{"formula": "Ti substituting Co at the Σ3 (112)[1-10] symmetric tilt GB in Fm3̄m fluorite CoSi2", "case": "1 solute atom per 1.04 nm²", "xc": "r²SCAN", "remark": "not checked against measurements", "segregation energy from its most stable form, off the lattice sites beside an empty Co site, in bulk CoSi2 (negative if bound) (most stable site) [eV]": -0.50}